Calculated properties

Q: What does r2SCAN+rVV10 give for hydroxylated rutile SnO2(110), with 4.7 terminal OH and 4.7 bridging OH per nm², after replacing 2.3 OH per nm² by Cl (1.29 nm² cell) (remark: from a provisional projection; sensitive to the slab's thickness)?
A: The ICOHP(Cl-Sn), mean for added Cl bonded to 1 Sn is -4.83 eV and the avg. Cl-Sn bond order from ICOBI, added Cl on 1 Sn is 0.64.